DFT results

GaAs with 50% GaP, doped with 10^17.45 cm⁻³ Zn, grown at 550 °C with anion share 1 and 10^−1 bar of hydrogen, annealed at 550 °C by our DFT code (r²SCAN) -> log10 of the holes per cm³ 17.40, log10 of the compensating charge per cm³ 13.84, log10 of the solubility per cm³ 19.02, supersaturation -0.515 eV
GaP grown at 900 °C (anion share 0.6) with Mg at a doping level of 10^17.2 cm⁻³ by VASP (PBEsol with hybrid band edges) -> log10 of the holes per cm³ 17.17, acceptor level 0.0392 eV, log10 of the compensating charge per cm³ 14.41, supersaturation -0.389 eV
annealed Ga-doped Ge (Ga content 10^20.45 cm⁻³, growth temperature 700 °C, hydrogen pressure during growth 10^−4 bar, annealing temperature 600 °C) by VASP (PBEsol with hybrid band edges) -> log10 of the holes per cm³ 20.45, acceptor level 0.00817 eV
CuAlO2, doped with 10^20.1 cm⁻³ Mg, grown at 500 °C with anion share 1 and copper share 0.5 and 10^−2 bar of hydrogen, annealed at 500 °C by our DFT code (r²SCAN) (remark: hydrogen from H2 or its compound with the anion, whichever gives it the lower chemical potential) -> log10 of the holes per cm³ 17.74, log10 of the solubility per cm³ 21.16, supersaturation -0.349 eV